{"compound": "B1 YSe", "system": "Te_Se center, 1 out of 27", "method": "DFT (LDA)", "density of electronic states g(E) within roughly 0.4 eV on either side of the Fermi level [states/eV per atom]": 0.469}
{"compound": "Ta₅WTiC₇", "space_group": "R3m, rhombohedral", "system": "Nb_Ta center (site 5 of 5), 20% Nb-doped", "method": "DFT (r2SCAN)", "density of electronic states g(E) within roughly 0.4 eV on either side of the Fermi level [states/eV per atom]": 0.323}
{"compound": "IrCo₃Si₂", "space_group": "Pmc2₁, orthorhombic", "system": "neutral V_Si center (10-fold site), 24-atom supercell", "method": "r2SCAN+rVV10", "density of electronic states g(E) within roughly 0.4 eV on either side of the Fermi level [states/eV per atom]": 0.623, "spin polarization near the Fermi level [%]": -41.34, "net spin magnetic moment per cell [μB]": 14.52, "largest single-site spin moment (m_max) [μB]": 1.631}
{"compound": "La₅Ag₂In", "space_group": "I4/mcm, tetragonal", "system": "neutral V_La center (14-fold site), 32-atom supercell", "method": "DFT (PBEsol)", "density of electronic states g(E) within roughly 0.4 eV on either side of the Fermi level [states/eV per atom]": 1.304}